MACE-MPA-0 (machine-learned potential) gives ordered In0.5Ga0.5Te in I222, orthorhombic (biaxial ε∥ = -1%, (010) plane) an average volume per atom of 31.0 Å3/atom.
GGA-PBEsol gives CuMg4O5 in I4/mmm, tetragonal ((001)-plane biaxial strain: +2%, cell clamped out of plane) an avg. NN distance rNN of 2.092 Å, a shortest bond length from O to its first coordination sphere of 2.061 Å and a longest O–X distance (X = first-shell neighbor) of 2.145 Å.